Q: What does r2SCAN+rVV10 give for Mo_5 cluster on the clean TiC(100) surface (best structure from the search, no reaction with the substrate) (remark: this method missed its lab check; rests on an intact structure that is metastable against reacting with the surface)?
A: The binding energy relative to separate adsorbed clusters of 3 and 2 atoms (positive if bound) is 2.48 eV.